Calculated properties

[HISS] orthorhombic Ru₆Zn₅P (space group Immm): density of states within about 0.4 eV of the Fermi level = 0.628 states/eV per atom
[HSE06] trigonal ZrNb₂Si₂C₅ (space group P3m1), P3m1-ordered, unlike-pair fraction 10%: density of states within about 0.4 eV of the Fermi level = 0.207 states/eV per atom
[LDA] tetragonal CrRh₂Pb (space group I4/mmm), lattice parameters set to CrRh₂Sn values: density of states within about 0.4 eV of the Fermi level = 0.589 states/eV per atom, largest spin moment on one atom = 2.390 μB
[MS-B86bl] rhombohedral In₅GaAlSb₇ (space group R3m): density of states within about 0.4 eV of the Fermi level = 0.544 states/eV per atom
[HSE06] monoclinic LaCoNiGa₅ (space group C2): density of states within about 0.4 eV of the Fermi level = 0.299 states/eV per atom
[r²SCAN] tetragonal Nb₄MoGe₃ (space group I4/mcm): density of states within about 0.4 eV of the Fermi level = 0.555 states/eV per atom, shear modulus (Hill average) = 106.0 GPa, Young's modulus (Hill average) = 270.4 GPa, elastic constant C11 = 368.0 GPa, elastic constant C12 = 141.3 GPa, elastic constant C13 = 107.8 GPa
[BEEF-vdW] monoclinic Ta₄MoSe₁₀ (space group Cm): density of states within about 0.4 eV of the Fermi level = 0.493 states/eV per atom
[PBEsol] orthorhombic NbMoTi₂O₈ (space group C222), (001) biaxial strain, ε = -3% (remark: doubtful: the average over energy may be far from the value at the Fermi level itself, and can even change the other way): density of states within about 0.4 eV of the Fermi level = 0.443 states/eV per atom